DFT results

Compound	Symmetry	Case	Method	Remark	Largest long-lived d-shell local moment in the paramagnetic state [Bohr magnetons]	Largest instantaneous d-shell moment m_inst [Bohr magnetons]
(010)-oriented Fe2CoNi3 surface	Cmmm	5.2 Å film	PBEsol+DMFT	-	2.730	2.875
(001)-oriented Mn4CuS8 surface	F-43m	9.2 Å film	PBEsol+DMFT	not the ground state	3.385	3.587
Ni7Cu2	P-62m	-	PBEsol+DMFT	-	0.340	1.040
CoNi2CuAl4	P4mm	V_Cu⁰, 32-atom cell	PBEsol+DMFT	-	0.299	1.337
Ni8P	I4/mmm	-	PBEsol+DMFT	-	0.202	1.031
(010)-oriented VO2 surface	P-1	5.0 Å film	PBEsol+DMFT	-	1.886	2.139
NbFe2	Fd-3m	neutral Nb-on-Fe antisite, 24-atom cell	PBEsol+DMFT	-	0.817	2.004
YMn2Al5	I4/mmm	-	PBEsol+DMFT	-	2.690	3.062
ZrVI6	P-31m	Te_I, 1 in 18	PBEsol+DMFT	not the ground state	3.027	3.178
Mg2MnPd3	P-3m1	-	PBEsol+DMFT	not the ground state	3.830	3.905
2H-NbS2	P63/mmc	Br_S, 6.25% Br	PBEsol+DMFT	-	0.222	1.693
1T-VSe2	P-3m1	-	PBEsol+DMFT	-	0.625	1.927